Calculated properties

Q: What does PBE+D3(BJ) give for monoclinic ordered Mg0.5Zn0.5Cl2 (No. 12) (+3.6% isotropic strain within the (100) plane)?
A: The volume is 23 Å³/atom.